Calculated properties

r²SCAN with HSE06 band edges gives a H interstitial defect in Al₂Ge₂O₇ (C2/c) (under the most favorable growth conditions for the defect) a defect formation energy of the +1 charge state for E_F at the valence band edge of -2.24 eV and a defect formation energy of the -1 charge state for E_F at the valence band edge of 6.68 eV.
r²SCAN+rVV10 with HSE06 band edges gives a vacancy on the Se sublattice in BaYAgSe₃ (Cmcm) (at (0, 0.36, 0.05), Wyckoff 8f, defect E_form minimized over allowed chemical potentials) (remark: further charges may be stable) a defect formation energy at mid-gap of 2.71 eV.
DFT-r2SCAN gives interstitial Zr (Zrᵢ) diffusion in orthorhombic disilicon dinitride oxide (2+ charge state, unpaired electrons: 2) a migration barrier E_m in the [0 0 1] direction of 1.24 eV and an activation barrier for migration along the (1 0 0) plane (upper bound) of 4.19 eV.
DFT-HSE06 gives C₇H₃CdNO₄ (P2₁/c) a theoretical monolayer energy gap of 4.71 eV.
DFT-r2SCAN gives the (10-14) surface of LiScS2 (R-3m) (ending in LiScS2 over LiScS2) a theoretical E_g(surface) of 1.87 eV.
r²SCAN+U predicts that a GeVO₄(110) slab (I4₁md) (terminated by 2 O over GeV) has an energy of occupied surface states above the valence band maximum of 0.66 eV and an isotropic surface stress f (tensile positive) of 1.9 N/m.
r²SCAN with HSE06 band edges predicts that N on the O site in y-YPS (crystallographic site 2e, x/a = 0.99, y/b = 0.25, z/c = 0.34) has a (+1/0) charge transition level above the VBM of 1.25 eV, a (+1/0) charge transition level below the CBM of 5.82 eV, a (0/-1) charge transition level above the VBM of 2.09 eV and a (0/-1) charge transition level below the CBM of 4.99 eV.
DFT-HSE06 gives a BaYZn₃GaO₇(11-20) slab (P6₃mc) (terminated by a half-occupied layer of Zn₂O₄ over BaYZnGaO₃, from the bulk band edges) an E_vac − E_CBM of 2.91 eV.
DFT-r2SCAN predicts that a neutral vacancy on the Y sublattice in Y₆Ge₃SeS₂ (C2/m) (Wyckoff position 4i (0.17, 0, 0.58), Y-rich limit) has a ΔE_f of 4.43 eV.
r²SCAN with HSE06 band edges predicts that a Cd interstitial in CdSO₄·H₂O (P2₁/c) has a zero-phonon line for hole capture in charge state 0 of 3.65 eV, a relaxation energy E_rel (hole capture, initial charge 0) of 1.81 eV, an average vibrational quantum for hole capture by a center of charge 0 of 51 meV, a classical barrier for nonradiative hole capture in charge state 0 of 0.47 eV, an emission maximum assuming radiative hole capture by a center of charge 0 of 1.84 eV and an emission bandwidth at 300 K for hole capture by a center of charge 0 of 0.82 eV.
DFT-HSE06 predicts that a H interstitial defect in SrMg₂Bi₂ (P-3m1) has a (+1/-1) charge transition level above the VBM of 0.22 eV and a (+1/-1) charge transition level below the CBM of 0.91 eV.
r²SCAN with HSE06 band edges predicts that Li on Sr's site in SrGeTeO6 (P312) (in the growth that favours it most) (remark: further charges may be stable) has a defect formation energy of the +1 charge state for E_F at the valence band edge of 2.42 eV, a defect formation energy of the 0 charge state for E_F at the valence band edge of 2.70 eV and a defect formation energy of the -1 charge state for E_F at the valence band edge of 4.24 eV.